First-principles data

formula  symmetry  theory  result
Y4C2Sb  Cmcm  r²SCAN  plasma energy ħω_p 0.75 eV; rms electron group velocity at EF 2.72 ×10⁵ m/s; interconnect figure of merit ρλ 306 ×10⁻¹⁶ Ω m²; lowest Drude plasma frequency 0.32 eV; maximum Drude plasma frequency 1.17 eV; best-axis ρλ 144 ×10⁻¹⁶ Ω m²
BaSrAu intermetallic  #107  r2SCAN+rVV10  plasma energy ħω_p 3.28 eV; rms electron group velocity at EF 4.76 ×10⁵ m/s; interconnect figure of merit ρλ 23.1 ×10⁻¹⁶ Ω m²; lowest Drude plasma frequency 2.97 eV; maximum Drude plasma frequency 3.42 eV; best-axis ρλ 19.9 ×10⁻¹⁶ Ω m²
strontium silver germanide (Sr8Ag2Ge)  #8  r²SCAN  plasma energy ħω_p 0.69 eV; rms electron group velocity at EF 1.35 ×10⁵ m/s; interconnect figure of merit ρλ 155 ×10⁻¹⁶ Ω m²; lowest Drude plasma frequency 0.54 eV; maximum Drude plasma frequency 0.84 eV; best-axis ρλ 114 ×10⁻¹⁶ Ω m²
BaSr2Zn2 intermetallic  #15  r²SCAN  plasma energy ħω_p 1.64 eV; rms electron group velocity at EF 2.58 ×10⁵ m/s; interconnect figure of merit ρλ 50.6 ×10⁻¹⁶ Ω m²; lowest Drude plasma frequency 1.49 eV; maximum Drude plasma frequency 1.84 eV; best-axis ρλ 41.3 ×10⁻¹⁶ Ω m²
Y8C5  C2/m  r²SCAN  plasma energy ħω_p 0.77 eV; rms electron group velocity at EF 1.96 ×10⁵ m/s; interconnect figure of merit ρλ 175 ×10⁻¹⁶ Ω m²; lowest Drude plasma frequency 0.61 eV; maximum Drude plasma frequency 0.96 eV; best-axis ρλ 122 ×10⁻¹⁶ Ω m²
MnNiPd6  P4/mmm  r²SCAN  plasma energy ħω_p 5.51 eV; rms electron group velocity at EF 4.43 ×10⁵ m/s; interconnect figure of merit ρλ 9.58 ×10⁻¹⁶ Ω m²; lowest Drude plasma frequency 5.48 eV; maximum Drude plasma frequency 5.55 eV; best-axis ρλ 9.57 ×10⁻¹⁶ Ω m²
D022 Mn3Ge  -  r²SCAN  plasma energy ħω_p 3.79 eV; lowest Drude plasma frequency 3.67 eV; maximum Drude plasma frequency 3.85 eV
CoPdTe6  P-1  r²SCAN  plasma energy ħω_p 2.73 eV; rms electron group velocity at EF 3.86 ×10⁵ m/s; interconnect figure of merit ρλ 26.9 ×10⁻¹⁶ Ω m²; lowest Drude plasma frequency 2.34 eV; maximum Drude plasma frequency 3.16 eV; best-axis ρλ 21.3 ×10⁻¹⁶ Ω m²